| Crystal | Symmetry | Case | Method | Result | measured |
|---|---|---|---|---|---|
| Ni7ScCa2P3 | I-4m2 | - | r2SCAN | phonon-limited resistivity at 300 K along the most conductive direction (r2SCAN, with any spin-orbit correction) 29.50 μΩ·cm | - |
| Ga2Ag2Te3S | C2 | - | HSEsol | mean atomic volume 27.2 Å³/atom | - |
| BaZn2As2O8 | P21/c | temperature: 300 | Boltzmann equation in PBEsol | lattice thermal conductivity anisotropy κ_max/κ_min at 300 K (PBEsol, BTE) 1.27; average fractional linewidth Γ/ω at T = 300 K from the phonon BTE with PBEsol force constants 4.66 %; ratio of off-diagonal to total phonon thermal conductivity at 300 K in a PBEsol BTE calculation 31.10 % | - |
| L21 SnTiCo2 | - | - | r2SCAN | magnetic moment 0.50 μB per atom | saturation moment per atom 0.49 μB (full Heusler) |
| KBaZn4As4 | P4/mmm | - | r2SCAN+rVV10 | enthalpy of formation -0.62 eV/atom | - |
| ordered scheelite-type Mo2FeBi3O12 | - | - | r2SCAN+U with the gap of HSE06, with independent particles | extinction coefficient k of the film at 365 nm 0.02; film refractive index at 365 nm 2.74 | - |
| V3N2 | R-3c | - | r2SCAN | mean atomic volume 9.7 Å³/atom | - |
| GaY3O6 | Cmc21 | - | r2SCAN | electronic contribution to the dielectric constant 3.84; frequency of the lowest-lying optic mode at the zone centre 93 cm⁻¹; maximum phonon frequency ω_max at Γ (with NAC) 693 cm⁻¹; average frequency ω_avg of the polar lattice vibrations 257 cm⁻¹ | - |